Crystal	Space group	System	Theory	Remark	Result
monoclinic ordered Ga₀.₁₂₅Al₀.₈₇₅N	Cm, No. 8	Sr(Ga), alloy with ordered site occupancies	r²SCAN	-	Bader charge on Sr for defect charge state q = -1 1.38 e
diffusion of the pair of substitutional W and a vacancy on Al sites along the coincidence interface of Al3Sc(111) with O-terminated α-quartz SiO2(0001)	-	matched at 3:4 surface cells, rotated by 30°, SiO2 strained by 1.7% and 1.7%	r²SCAN	this method missed its lab check; an idealized interface; the defect's lowest form includes an antisite, and might come apart; a lower structure may exist	defect segregation energy, E_seg, from the Al₃Sc bulk to the boundary (negative for attraction) -2.54 eV
wurtzite GaN	P6₃mc, No. 186	Mn(Ga)-F(N) pair, charge -1, spin 5/2, about C1 symmetry, nucleus: Ga with 4 N at 1.91 to 1.97 Å, 3.15 Å from the atom with the most spin	DD-PBE0 on HSE06 geometries	-	⁶⁹Ga quadrupole coupling constant -10.3 MHz; Voronoi atomic spin population ρ 0.011 electrons
•As(Ga2As) dangling bond near the Al₂O₃/GaAs(001) interface with As termination	-	1.2 Å into the GaAs from interface 1, the upper As-terminated (001) face of GaAs against Al2O3, total charge 0, reaction: As• + HF → As-F + H	HSE	one path at one site in one model; the dangling bond's spin starts on another atom; the released atom ends up bonded, not free; an end point may not be fully relaxed; more than one step, with one saddle converged; the path dips below its end; not checked against measurements	reverse barrier 1.03 eV
reaction Ru(dmbd)(CO)3* → Ru(dmbd)(CO)2* + CO* on Al-terminated RuAl(100) precovered with 22.3 Ru per nm²	-	1.61 nm² cell, dmbd: 2,3-dimethylbutadiene	RPBE//rev-vdW-DF2	the search may have missed a lower arrangement of the layer	TS energy vs. gas-phase reactant -2.66 eV
sapphire (Al₂O₃)	-	Ni(Al), charge -1, spin 1, about C3 symmetry, nucleus: Al with 6 O at 1.89 to 1.94 Å, 2.62 Å from the atom with the most spin	HSE	the isotropic part lacks core polarization	principal ²⁷Al hyperfine coupling of smallest magnitude 0.52 MHz; aluminum-27 A-tensor principal value ranked second by magnitude -2.44 MHz; largest-magnitude principal component of A(²⁷Al) -2.44 MHz
cubic C	Fd-3m, No. 227	S(C), charge -1, spin 1/2, about C2v symmetry, nucleus: S with 4 C at 1.71 to 1.80 Å, part of the defect and with the most spin	r²SCAN on HSE06 geometries	probably depends on the cell's size; the isotropic part lacks core polarization	³³S Fermi contact hyperfine coupling 31.7 MHz; dipolar part T of the ³³S hyperfine tensor (A∥ = A_iso + 2T) 24.3 MHz
hexagonal Ge₃N₄	P6₃/m, No. 176	β-Si₃N₄-type phase, tensile loading in the [10-10] direction, all other stresses zero	r²SCAN	-	volume change at 1% tensile strain 0.4 %; volume change at 2.5% tensile strain 1.1 %; volume change at 5% tensile strain 2.0 %; volume change at 7.5% tensile strain 3.0 %; volume change at 10% tensile strain 4.1 %; volume change at 12.5% tensile strain 5.1 %
3C-SiC(001)-2×1 with H on all other surface sites	-	reaction H(g) + SiH3* → SiH2* + H2(g) (abstraction by a radical) at a surface Si atom, H adsorbed on a neighbouring Si atom, 1.52 nm² slab cell	RPBE//r²SCAN+rVV10	not checked against measurements	reaction energy from separated reactants to separated products -0.89 eV; reaction energy to the adsorbed product state, referenced to the separated reactants, before desorption -0.89 eV; energy required to desorb the gaseous product 0.00 eV
OH-terminated α-cristobalite SiO₂(101) bearing 4.9 single Si–OH groups per square nanometer	-	O atom (in C9H17N2O3Zr; bonded to 2 O) of the adsorbed product of the step O-Zr(C5H5)(NMe2)2* + O3 → O-Zr(NMe2)2(C5H5O3)* (earlier: ZrCp(NMe2)3 binds at O-H and loses NMe2 as HNMe2), surface coverage 0.61 nm⁻²	r²SCAN ΔSCF on r²SCAN+rVV10 geometries	not checked against measurements; the product may have lower forms; less sure, as electrons probably drifted into a level that the hole pulls down	ΔBE(O 1s) relative to the O atom bonded to 2 O atoms in O₃(g) -7.20 eV; final-state shift ΔE_f of the O 1s level relative to O bonded to 2 O in gaseous O₃ -2.99 eV
wurtzite OZn	P6₃mc, No. 186	Na(Zn)-Na(Zn) pair, charge -1, spin 1/2, about Cs symmetry, nucleus: Zn with 4 O at 1.93 to 2.00 Å, 4.59 Å from the atom with the most spin, mean of 2 alike	HSE	-	⁶⁷Zn electric quadrupole coupling e²qQ/h -8.53 MHz; EFG asymmetry parameter η 0.46; Voronoi atomic spin population ρ 0.001 electrons; integrated d spin density inside the atomic PAW sphere 0.001 electrons
Mo diffusing along the (10-13)[1-210] STGB of hcp Ru	-	-	r²SCAN	this method missed its lab check	segregation energy from the energetically most favorable site in bulk ruthenium (negative if exothermic) -0.27 eV
interstitial fluorine in low-density amorphous InGaZnO₄ (5.24 g/cm³)	-	site where it relaxes to a fluoride ion in the -1 charge state, F coordinated to Zn (2.05 Å) and In (2.19 Å), Fermi level at the CBM, relative to ½F₂	HSE	a learned potential made the glass; not checked against measurements; one site in one model	charged-state formation energy (q = -1) -3.18 eV
indium gallium oxide (amorphous, 1 In per 1 Ga)	-	O atom (bonded to 2 In and 1 Ga; 3.36 Å from the defect) at an O vacancy (charge +2; the missing O was bonded to 3 In and 1 Ga; nearest metals In at 2.3 Å, Ga at 2.4 Å, In at 2.6 Å, In at 2.8 Å and In at 3.8 Å)	r²SCAN	not checked against measurements; a learned potential made the glass; without the cell's charged background, about 0.2 eV higher per unit of positive charge; with the core hole its sign may differ	initial-state O 1s core-level shift (CLS) from the mean O binding energy in the defect-free film -0.30 eV; ΔE_B(O 1s, initial state) with respect to the same site in the defect-free cell -0.13 eV
ZrF₄ (β polymorph), (-111) surface	-	reaction Zr(NMe2)4* → Zr vacancy + Zr(NMe2)4(g) at a top Zr atom (originally bonded to 6 F), periodic surface cell, 1.80 nm² in area	ωB97M-V//r²SCAN+rVV10	not checked against measurements; a state may be metastable	etch product desorption energy 2.81 eV
bare Ti(0001)	-	ordered monolayer of the thiol C12H26S (R-SH → RS* + ½ H2, R = dodecyl), 4.49 molecules per nm², 1 per cell	optB88-vdW on rev-vdW-DF2 geometries	not checked against measurements; r2SCAN+rVV10's magnetism here may be an artefact; without spin, though the layer may be magnetic	ΔE_rxn per molecule (vs uncoated surface + gas, negative if favourable) -4.08 eV
indium zinc oxide (amorphous, 1 In per 5 Zn)	-	O atom (bonded to 1 In and 3 Zn; 3.05 Å from the defect) at an O vacancy (charge +2; the missing O was bonded to 4 Zn; nearest metals Zn at 2.1 Å, Zn at 2.4 Å, Zn at 2.5 Å, Zn at 3.1 Å and Zn at 3.2 Å)	HSE06 on r²SCAN geometries	such values missed their lab check; a learned potential made the glass; includes a lasting rearrangement of the glass	C_Q (e²qQ/h) of ¹⁷O -3.13 MHz
indium gallium oxide (amorphous, 1 In per 2 Ga)	-	In atom (bonded to 4 O and 1 H; to 5 O without the defect; 2.12 Å from the defect) at an O vacancy holding one H (charge +1; as H on metal; the missing O was bonded to 2 In and 2 Ga; nearest metals Ga at 1.9 Å, In at 2.1 Å, In at 2.3 Å, Ga at 2.5 Å and Ga at 3.7 Å)	r²SCAN	such values missed their lab check, which had only other elements; a learned potential made the glass; the structure isn't a minimum in HSE06	quadrupole coupling constant C_Q of ¹¹⁵In 280 MHz; EFG asymmetry parameter η 0.25
aqueous cleavage of the Si-O bond of Si(CH3)2-O in the ring Si(CH3)2O(SiH2O) (a cluster model of a low-k organosilicate) by HF with H3O⁺	-	associative route in 1 M pre-associated etchant with 3 extra explicit solvent waters	ωB97M-V/C-PCM//B3LYP-D4	this method missed its lab check	complexation free energy at 25 °C (reactant complex minus separated reactants) 30.3 kJ mol⁻¹; ΔG‡(TS1) vs. separated reactants (Si–F formation + H transfer, 25 °C) 42.8 kJ mol⁻¹; free energy of intermediate 1 (adduct) at 25 °C with respect to the separated reactants 56.5 kJ mol⁻¹; relative free energy at 25 °C of the adduct formed as the second intermediate, with the sum of the isolated reactants set to zero 27.5 kJ mol⁻¹; G_rel of the 3rd TS (Si-O bond-breaking step, T = 25 °C, zero at isolated reactants) 35.5 kJ mol⁻¹; ΔG of the product complex vs. separated reactants (25 °C) -103.5 kJ mol⁻¹
intermediate in the gas-phase exchange of ligands between RuF₅ and SiH₂I₂ to give RuF₄I and SiH₂FI	-	quartet, with both the old and the new bonds	r²SCAN-D4//ωB97X-D3(BJ)	not checked against measurements	ΔH(298 K) relative to separated reactants -42.1 kJ mol⁻¹
cubic ordered Mg₀.₇₅Cd₀.₂₅Te	P-43m, No. 215	Cl(Te), ordered alloy, chemical potentials referenced to the elemental phases	HSE	not checked against measurements	formation energy with the Fermi level at midgap -0.65 eV; favoured charge state with the Fermi energy at the middle of the band gap 1 e; E_f(q = +1, E_F = E_VBM) -2.02 eV; E_f(q = -1, E_F = E_VBM) 2.68 eV
splitting of chemisorbed AlF₂I into adsorbed AlF₂ and an iodine adatom on Al-terminated NiAl(100)	-	-	r²SCAN+rVV10//rev-vdW-DF2	the same calculation in rev-vdW-DF2 missed its lab check	transition-state energy relative to the adsorbed reactant 0.14 eV; TS energy vs. gas-phase reactant -3.02 eV
clean TiN(100) surface	-	one impact of a neutral 35 eV Ar atom, normal-incidence trajectory aimed 0.1 Å off the highest atom (N), 0.10 Å from N at the top and 0.10 Å from Ti at depth 2.2 Å below the top, slab at 0 K, depths from the highest host atom, positive downward	r²SCAN molecular dynamics	one trajectory, not a mean	projectile nearest-neighbour distance after 1 fs 3.57 Å; projectile nearest-neighbour distance after 6 fs 2.92 Å; projectile nearest-neighbour distance after 11 fs 2.29 Å; projectile nearest-neighbour distance after 16.3 fs 1.73 Å; projectile nearest-neighbour distance after 22.6 fs 1.50 Å; projectile nearest-neighbour distance after 25.4 fs 1.56 Å
CH₂OH(ads) on F-precovered Rh(111) with an F areal density of 11.9 × 10^14 cm⁻²	-	slab area 1.01 × 10⁻¹⁴ cm² per cell	r²SCAN+rVV10//rev-vdW-DF2	the same calculation in rev-vdW-DF2 missed its lab check on clean surfaces; includes a transfer of charge that depends on the cell, and is probably overstated; the slab's lower magnetic state isn't used; it binds differently on the clean surface	shift in adsorption energy vs. the clean surface (positive if weaker) -0.83 eV